First-principles data

Formula; Case; Method; Remark; ΔEB(In 1s, initial state) with respect to the pristine-film In average [eV]; Initial-state indium 1s core-electron binding energy minus that of the same atom without the defect [eV]
amorphous InGaZnO4; "In atom (bonded to 5 O; 3.47 Å from the defect) at interstitial H (charge -1; as H on metal; nearest metals Ga at 1.6 Å, Ga at 2.1 Å, Zn at 3.3 Å, In at 3.3 Å and Ga at 3.3 Å)"; r2SCAN; "not checked against measurements; a learned potential made the glass; usually not the lowest form at this charge; without the cell's charged background, about 0.2 eV higher per unit of positive charge; with the core hole its sign may differ"; -0.34; -0.27